- Sc2Mg2Pd3 [R-3m]: DFT-r2SCAN real dielectric function ε1(633 nm) -8.5, Im(ε) at 633 nm 12
- In2ZnMg8 [Immm]: DFT-r2SCAN real dielectric function ε1(633 nm) -31, Im(ε) at 633 nm 34
- ordered ScZr0.5Ti0.5P2 [P2/m]: DFT-r2SCAN real dielectric function ε1(633 nm) 5.4, Im(ε) at 633 nm 11
- ordered Hf2.5Zr0.5N2 [C2/m]: DFT-r2SCAN real dielectric function ε1(633 nm) -0.22, Im(ε) at 633 nm 21
- Zn7Cu2Ca3 [R-3m]: DFT-r2SCAN real dielectric function ε1(633 nm) -19, Im(ε) at 633 nm 9.8
- FeAl5 [Pmma]: DFT-r2SCAN real dielectric function ε1(633 nm) 7.4, Im(ε) at 633 nm 40
- LaNiC [P-1]: DFT-r2SCAN real dielectric function ε1(633 nm) 5.1, Im(ε) at 633 nm 15
- PdCuAu6 [P4/mmm]: DFT-r2SCAN real dielectric function ε1(633 nm) -7.8, Im(ε) at 633 nm 9.9
- Nb2Ge [Pnma]: DFT-r2SCAN real dielectric function ε1(633 nm) 2.7, Im(ε) at 633 nm 26
- Sn4Pt3PdSr2 [P-4m2]: DFT-r2SCAN real dielectric function ε1(633 nm) -10, Im(ε) at 633 nm 12
- ZrTi2PdN [P4/mmm]: DFT-r2SCAN real dielectric function ε1(633 nm) 2.1, Im(ε) at 633 nm 16
- DyPt2Ge2 [P4/nmm]: DFT-r2SCAN real dielectric function ε1(633 nm) -4.4, Im(ε) at 633 nm 14